Computed values

Formula	System	Theory	Remark	Infrared intensity (per cell, field normal to the surface) [km/mol]
hydroxylated (101) face of α-cristobalite SiO2 with 4.9 OH nm⁻² present as single silanols	band of the rock of CH3 bonded to C (mixed with the twist of CH2 bonded to C and Zn; 2 modes per cell) at the reacting site after the step Hf-O-H* + ZnEt2 → Hf-O-ZnEt* + C2H6 (earlier: HfCl4 binds at O-H and loses Cl as HCl, then H2O replaces the grafted group's Cl with OH, releasing HCl (three times)), cell area 1.6 nm²	rev-vdW-DF2	not checked against measurements; the product may have lower forms	9.0